Calculated properties

1. wurtzite AlN (P63mc), O on the N site, charge state -1, off-center O, free-carrier scattering neglected, defect concentration 1×10²⁰ cm⁻³: PBEsol (partly with r2SCAN force constants) + T-matrix and Boltzmann transport (remark: the same calculation in r2SCAN missed its lab check on dopants that give free carriers; the defect's scattering is probably a little low) 300 K lattice thermal conductivity k_⊥c 112 W/(m·K), lattice thermal conductivity along the c axis at 300 K 114 W/(m·K)